At the r²SCAN+D3(BJ) level, monoclinic ordered Hf0.25Zr0.75S1.5Se0.5 (#8) shows an E_f of -1.80 eV/atom.
According to HSE06+D3(BJ), Br replacing I (5-fold site) in monoclinic KSnFI2 (#11) (1 out of 12) has a calculated widest gap in the density of states around E_F of 3.356 eV and a calculated HOMO-LUMO gap of 3.356 eV.
According to PET-OMat-S (machine-learned potential), hexagonal MnAl5 (#189) has a K_0 of 106 GPa.
At the r²SCAN+SOC level, the (100) surface of monoclinic Pd8AgZn2 (#12) (t_film = 6.5 Å) shows an E_vac − E_F of 4.72 eV.